First-principles data

crystal & space group & system & functional & remark & result \\
\hline
W & Pm-3n & +0.75% biaxial strain in the (001) plane & r2SCAN & - & lowest Γ-point phonon frequency excluding acoustic modes (imaginary reported as negative) 97.56 cm^-1 \\
NaH3N3C3O3Cl & R3m & -0.75% biaxial strain in the (0001) plane & HSE06 & - & computed band-gap energy 6.47 eV \\
CsYSTe & R3m & - & HISS & - & computed band-gap energy 2.22 eV \\
SnW₂S₃Se₃ & Cm, no. 8 & (001) plane strained biaxially by -0.8% & PET-OMat-S+D3(BJ) (machine-learned potential) & without LO-TO splitting & ω_max(Γ) 355 cm^-1 \\
Rb₂SeCl₄IBr & I4mm, no. 107 & (110) plane strained biaxially by -1.2% & PBEsol & - & average ε_∞ 4.427; zero-frequency electronic refractive index (directional average) 2.104 \\
CoAl₅ intermetallic & P4/mmm, no. 123 & - & r²SCAN+rVV10 & - & (ρλ)_c 13.55 10⁻¹⁶ Ω m² \\
TaRu₂ intermetallic & P6̄m2, no. 187 & - & PET-OMAD-S (machine-learned potential) & - & lowest Γ-point phonon frequency excluding acoustic modes (imaginary reported as negative) 30.90 cm^-1 \\
MoTe₃S₈ & R3̄m, no. 166 & - & r²SCAN+rVV10 & - & net spin moment 0.17 Bohr magnetons per atom \\
YSeO₃F & P2₁/m, no. 11 & uniaxial ε_[100] = +1.5%, ε_⊥ = 0 & r2SCAN & - & elastic strain energy 1.860 meV per atom; stress along the uniaxial loading direction (positive for tension) 2.315 GPa \\
indium rhodium telluride InRhTe₂ & R3̄m, no. 166 & constrained to the AuRhTe₂ lattice & HSE12s & - & density of states within about 0.2 eV of the Fermi energy 0.351 states/eV per atom; mean Fermi velocity ⟨v_F⟩ 6.621 10⁵ m/s \\
SnGe₈Si₃ & P3m1, no. 156 & - & GFN1-xTB (tight binding) & - & arithmetic mean of the Voigt and Reuss shear moduli 27.79 GPa; VRH Young's modulus 73.52 GPa; elastic constant C11 106.5 GPa; elastic constant C12 54.04 GPa; elastic constant C13 42.74 GPa; elastic constant C33 130.5 GPa \\
Al₄In₂N₅P & P3m1, no. 156 & - & HSE06 & without LO-TO splitting & ω_max(Γ) 818 cm^-1 \\
Bi₂Ti₄Sb₅As & Amm2, no. 38 & (010) plane strained biaxially by +1.2% & PET-OMat-S (machine-learned potential) & - & cell volume per atom 22.5 Å^3/atom \\
K4SeSO6 & P3m1 & - & r²SCAN+D3(BJ) & without LO-TO splitting & ω_max(Γ) 970 cm^-1 \\
strontium palladium bismuth oxide SrPdBi₂O₆ & R3, no. 146 & - & PBEsol & without LO-TO splitting & ω_max(Γ) 604 cm^-1 \\
ZnBeSeTe & Pmm2, no. 25 & +0.5% uniaxial strain parallel to [001] & PBEsol on HSE06 bands with spin–orbit coupling & - & electron mobility averaged over all directions at 300 K 357.3 cm2/V·s; μ_e along the stress axis at 300 K 343.6 cm2/V·s; average electron mobility perpendicular to the stress at 300 K 364.1 cm2/V·s; μ_p at 300 K (isotropic average) 195.7 cm2/V·s; hole mobility parallel to the applied stress at 300 K 145.5 cm2/V·s; mean hole mobility transverse to the applied stress at 300 K 220.9 cm2/V·s \\